First-principles data

r2SCAN predicts that monoclinic Bi5Cu4S10 (C2/m, No. 12) has a ρ_calc of 6.43 g cm⁻³, an energy above the convex hull of competing phases of 7 meV atom⁻¹, a cohesive energy of the solid of 3.34 eV atom⁻¹ and a DOS(E_F) of 0.38 per eV per atom. In the lab, it shows a density of 6.39 g/cm³ (single crystal, X-ray density, X-ray diffraction).
r2SCAN+rVV10 gives orthorhombic Bi2O3 (Cmc21, No. 36) a formation energy per atom of -1.24 eV atom⁻¹. In experiments on Bi2O3 (monoclinic, P21/c), the formation enthalpy is -574 kJ/mol (298 K).
r2SCAN+D4 gives triclinic C3HS5Cl (P1, No. 1) a formation energy per atom of 0.13 eV atom⁻¹.
PBEsol gives orthorhombic BC2CrV2 (Cmcm, No. 63) a thermal pressure coefficient at 300 K (PBEsol) of 5.39 MPa/K.